Computed values

| formula | space group | method | result |
|---|---|---|---|
| Y₂Cu₃Ga₅ | Ibam, No. 72 | r²SCAN | imaginary dielectric function ε2 (interband only) at 3 eV 14; imaginary dielectric function ε2 (interband only) at 5 eV 8.2 |
| BaYTe₂ | R3m, No. 160 | r2SCAN+rVV10 | imaginary dielectric function ε2 (interband only) at 3 eV 3.4; imaginary dielectric function ε2 (interband only) at 5 eV 8.5 |
| Ca2PtZn | Amm2 | r²SCAN | imaginary dielectric function ε2 (interband only) at 0.5 eV 42; imaginary dielectric function ε2 (interband only) at 0.75 eV 35; imaginary dielectric function ε2 (interband only) at 1 eV 26; imaginary dielectric function ε2 (interband only) at 1.25 eV 21; imaginary dielectric function ε2 (interband only) at 1.5 eV 14; imaginary dielectric function ε2 (interband only) at 2 eV 11 |
| K2InSb | Pbcm | r2SCAN+rVV10 | imaginary dielectric function ε2 (interband only) at 3 eV 11; imaginary dielectric function ε2 (interband only) at 5 eV 4.8 |
| Sr₄Pd₄Si | P4₂/n, No. 86 | r²SCAN | imaginary dielectric function ε2 (interband only) at 0.5 eV 52; imaginary dielectric function ε2 (interband only) at 0.75 eV 44; imaginary dielectric function ε2 (interband only) at 1 eV 28; imaginary dielectric function ε2 (interband only) at 1.25 eV 22; imaginary dielectric function ε2 (interband only) at 1.5 eV 16; imaginary dielectric function ε2 (interband only) at 2 eV 10 |
| Pd2Au2Zn7 | C2/m | r²SCAN | imaginary dielectric function ε2 (interband only) at 3 eV 9.7; imaginary dielectric function ε2 (interband only) at 5 eV 4.9 |
| BaMg3Au2 | P6/mmm | r²SCAN | imaginary dielectric function ε2 (interband only) at 3 eV 4.4; imaginary dielectric function ε2 (interband only) at 5 eV 3.6 |
| CoNiRh₂ | P4/mmm, No. 123 | r²SCAN | imaginary dielectric function ε2 (interband only) at 3 eV 15; imaginary dielectric function ε2 (interband only) at 5 eV 5.3 |
| YPd₅Sn | P4/mmm, No. 123 | r²SCAN | imaginary dielectric function ε2 (interband only) at 0.5 eV 6.0; imaginary dielectric function ε2 (interband only) at 0.75 eV 13; imaginary dielectric function ε2 (interband only) at 1 eV 21; imaginary dielectric function ε2 (interband only) at 1.25 eV 23; imaginary dielectric function ε2 (interband only) at 1.5 eV 30; imaginary dielectric function ε2 (interband only) at 2 eV 28 |
| ScIr₂Ga₂ | P4/mbm, No. 127 | r²SCAN | imaginary dielectric function ε2 (interband only) at 0.5 eV 61; imaginary dielectric function ε2 (interband only) at 0.75 eV 42; imaginary dielectric function ε2 (interband only) at 1 eV 26; imaginary dielectric function ε2 (interband only) at 1.25 eV 20; imaginary dielectric function ε2 (interband only) at 1.5 eV 21; imaginary dielectric function ε2 (interband only) at 2 eV 13 |
| La₂Ni₃CuSi₄ | P4̄m2, No. 115 | r²SCAN | imaginary dielectric function ε2 (interband only) at 3 eV 11; imaginary dielectric function ε2 (interband only) at 5 eV 10 |
| Mg3AgZn2 | P4/mmm | r²SCAN | imaginary dielectric function ε2 (interband only) at 3 eV 4.2; imaginary dielectric function ε2 (interband only) at 5 eV 1.6 |
| YAg₇Ga₅ | Imm2, No. 44 | r²SCAN | imaginary dielectric function ε2 (interband only) at 3 eV 11; imaginary dielectric function ε2 (interband only) at 5 eV 4.6 |
| Mg4PdPt | C2/m | r²SCAN | imaginary dielectric function ε2 (interband only) at 3 eV 8.6; imaginary dielectric function ε2 (interband only) at 5 eV 3.8 |
| V4MnGa | P4/mmm | r²SCAN | imaginary dielectric function ε2 (interband only) at 0.5 eV 41; imaginary dielectric function ε2 (interband only) at 0.75 eV 37; imaginary dielectric function ε2 (interband only) at 1 eV 34; imaginary dielectric function ε2 (interband only) at 1.25 eV 32; imaginary dielectric function ε2 (interband only) at 1.5 eV 31; imaginary dielectric function ε2 (interband only) at 2 eV 26 |
| Y₃Zn₂ | P4/mmm, No. 123 | r²SCAN | imaginary dielectric function ε2 (interband only) at 3 eV 11; imaginary dielectric function ε2 (interband only) at 5 eV 5.0 |